- PtSnTe (space group Pca21), holes: HSE06 + SOC Seebeck coefficient at 600 K (doping 1e+18 per cm³) 125 μV/K, Seebeck coefficient at 600 K (doping 1e+19 per cm³) 243 μV/K, Seebeck coefficient at 600 K (doping 1e+20 per cm³) 232 μV/K, Seebeck coefficient at 600 K (doping 1e+21 per cm³) 93 μV/K
- stannite copper zinc germanium selenide (space group No. 121), Cu 2p photoelectron line, reference: copper, in space group 225: r²SCAN binding energy from the valence band top 932.24 eV, binding energy shift -0.46 eV, initial state part of the shift -1.14 eV, screening part of the shift 0.69 eV
- GeMoO4 (space group No. 109): r2SCAN+U and HSE06 (remark: signs depend on the cell's orientation) piezoelectric strain coefficient (d15) 2.5 pC/N, piezoelectric strain coefficient (d31) 0.3 pC/N, piezoelectric strain coefficient (d33) -0.6 pC/N
- BaSi2P2 (space group No. 105): r²SCAN nearest neighbours (Si–P) 2.25 Å, nearest neighbours (Ba–P) 3.32 Å
- HoTlSe2 (space group No. 166), 600 K: r2SCAN+rVV10 cubic forces at classical thermal displacements percent of harmonic 29, four phonon percent of heat carrying phonons scattering 29, tunnelling percent of conductivity 13
- CaLa2B10O19 (lanthanum calcium borate) (space group No. 5): r²SCAN (remark: signs depend on the cell's orientation) ions' part of the Pockels coefficient (r12) -0.95 pm/V, ions' part of the Pockels coefficient (r61) -0.41 pm/V, ions' part of the Pockels coefficient (r43) 0.33 pm/V, ions' part of the Pockels coefficient (r22) -0.83 pm/V, ions' part of the Pockels coefficient (r52) 0.35 pm/V, ions' part of the Pockels coefficient (r32) 0.05 pm/V
- Y6SbO12 (space group No. 148): r²SCAN vibrational free energy (50 K) 59 meV/atom, vibrational free energy (100 K) 58 meV/atom, vibrational free energy (200 K) 49 meV/atom, vibrational free energy (298 K) 31 meV/atom, vibrational free energy (600 K) -59 meV/atom, vibrational free energy (1000 K) -236 meV/atom
- Cu3La3Sb4 (space group No. 220), n-type conduction: HSE06 + SOC highest power factor over relaxation time (300 K) 3.8 ×10¹⁰ W/(m K² s), highest power factor over relaxation time (600 K) 10 ×10¹⁰ W/(m K² s), highest power factor over relaxation time (900 K) 18 ×10¹⁰ W/(m K² s)
- V3RhS6 (space group No. 2): r2SCAN+U and PBEsol+U static dielectric constant 29
- RbGe3NbO9 (space group No. 188): r²SCAN nearest neighbours (Ge–O) 1.73 Å, nearest neighbours (Nb–O) 1.98 Å, nearest neighbours (Rb–O) 3.01 Å
- Ti5Si3 (space group P63/mcm), at 300 K: r²SCAN (remark: metallic, and in good metals electrons carry most of the heat; the lattice part leaves out scattering by electrons, so may be too high) electronic thermal conductivity by Wiedemann Franz at 300 K 16 W/(m K), lattice thermal conductivity 16 W/(m K), isotopically pure lattice thermal conductivity 17 W/(m K), lattice thermal conductivity in 100 nm grains 9.5 W/(m K), lattice thermal diffusivity 6.7 mm²/s, isochoric heat capacity 2.34 MJ/(m³ K), heat capacity weighted anharmonic linewidth percent of frequency 0.51 [experiment: thermal conductivity = 15.2 W/(m K) (298 K)]
- BiAsS3 (space group No. 62): r2SCAN+rVV10 highest phonon frequency 339 cm-1, highest longitudinal phonon frequency at gamma 339 cm-1, mean phonon frequency 167 cm-1, Debye temperature of the mean phonon frequency 320 K, widest phonon gap 0 cm-1, zero point energy 31.0 meV/atom
- BiSbTe3 (space group No. 160), n-type conduction: HSE06 + SOC Seebeck coefficient at 300 K (doping 1e+18 per cm³) -83 μV/K, Seebeck coefficient at 300 K (doping 1e+19 per cm³) -184 μV/K, Seebeck coefficient at 300 K (doping 1e+20 per cm³) -48 μV/K
- CsBrO3 (space group R3m), holes: r2SCAN + SOC Seebeck coefficient at 300 K (doping 1e+18 per cm³) 628 μV/K, Seebeck coefficient at 300 K (doping 1e+19 per cm³) 430 μV/K, Seebeck coefficient at 300 K (doping 1e+20 per cm³) 240 μV/K, Seebeck coefficient at 300 K (doping 1e+21 per cm³) 98 μV/K
- AlInCaS4 (space group No. 63), 300 K: r²SCAN frequency below which heat is carried in 100 nm grains (50%) 59 cm-1, frequency below which heat is carried in 100 nm grains (90%) 168 cm-1
- VLi2Br4 (space group No. 65): r2SCAN+U mean on site force constant (Li) 19 N/m, mean on site force constant (V) 123 N/m, mean on site force constant (Br) 60 N/m